Cd3Mg3S4Se2 (P3m1, no. 156) by PET-OMAD-S (machine-learned potential) -> B_0 54 GPa